Simulation summary

According to r2SCAN, Cs$_{3}$Cd$_{2}$PaO$_{6}$ (P$\bar{3}$m1) has a mean Bader basin volume (Cs) of 38.0 Å³, a mean Bader basin volume (Cd) of 22.8 Å³, a mean Bader basin volume (Pa) of 15.8 Å³ and a mean Bader basin volume (O) of 17.6 Å³. At the r2SCAN+U level, FePdO$_{4}$ (I4$_{1}$md) shows a mean Bader basin volume (Fe) of 6.9 Å³, a mean Bader basin volume (Pd) of 10.8 Å³ and a mean Bader basin volume (O) of 11.0 Å³. At the r2SCAN+rVV10 level, Ba$_{2}$CuGe (R3m) shows a mean Bader basin volume (Ba) of 49.1 Å³, a mean Bader basin volume (Cu) of 20.8 Å³ and a mean Bader basin volume (Ge) of 30.9 Å³. According to r2SCAN, LiCaGe$_{2}$ (Pnma) has a mean Bader basin volume (Li) of 3.8 Å³, a mean Bader basin volume (Ca) of 14.9 Å³ and a mean Bader basin volume (Ge) of 32.6 Å³.